Computed values

Task: estimate the r²SCAN+rVV10 shifted to the HSE06 gap result for C12H8Cl6O2 [P-1].
Answer: RI (long-wavelength limit) 1.74, optical permittivity ε_opt 3.04, RI at 589 nm 1.77, static electronic birefringence 0.172, double refraction for 589 nm light 0.193 and Abbe number Vd 35

Q: What does r²SCAN give for YCoNi [P-6m2]?
A: The Vzz at the Ni nucleus is -4.62 ×10²¹ V/m², the (Vxx − Vyy)/Vzz at the Ni site is 0.27, the modulus of the nickel nuclear quadrupole coupling e²Qq/h is 18.1 MHz and the highest nuclear quadrupole resonance frequency of nickel is 9.16 MHz.